- MgPtSn (F-43m), wavelength: 633, thickness: 10: PBEsol, from the optical spectrum conduction-electron plasma energy 7.21 eV